Simulation summary

clean Ru(0001) surface versus an a-SiO2 surface with 4.1 OH groups per nm², initial uptake of (2,4-dimethylpentadienyl)(ethylcyclopentadienyl)ruthenium with no inhibitor, partial pressure of the precursor: 10 Pa by transition-state theory on rev-vdW-DF2//r²SCAN+rVV10 (no better than guessing on published processes) (remark: this method missed its lab check on sticking probabilities; first steps on ideal surfaces, not a film's selectivity; one patch of a glass that a learned potential made; the slab has a lower form; this approach missed its lab check on selectivity; uptake on Ru(0001) may be too high; uptake on SiO2 is rough) => log10 of the ratio of the uptake rate on Ru(0001) to that on SiO2 at 250 °C 8.1, log10 of the ratio of the uptake rate on Ru(0001) to that on SiO2 at 350 °C 6.6